| crystal | system | theory | remark | ²⁹Si a_iso [MHz] | axial spin-dipolar term b of the ²⁹Si A-tensor (A∥ = a_iso + 2b) [MHz] |
|---|---|---|---|---|---|
| silicon (Si) | interstitial Cr complexed with substitutional B (Cr_i–B_Si), charge +1, spin 2, about Cs symmetry, nucleus: Si with 4 Si at 2.35 to 2.45 Å and 1 Cr at 2.50 Å, 2.5 Å from the atom with the most spin | DFT-HSE06 | the isotropic part lacks core polarization | 7.00 | 0.90 |